Calculated properties

GdNiGa4 intermetallic (space group #63), point defect H_i | r2SCAN meta-GGA | binding energy of one added H atom -0.44 eV | volume that one added H atom takes up 4.9 Å³ | change of the cell's net moment with one H atom added 0.02 μB
NiBe4Al intermetallic (space group #186), point defect H_i | r2SCAN meta-GGA | binding energy of one added H atom -1.21 eV | volume that one added H atom takes up 4.3 Å³ | change of the cell's net moment with one H atom added 0.00 μB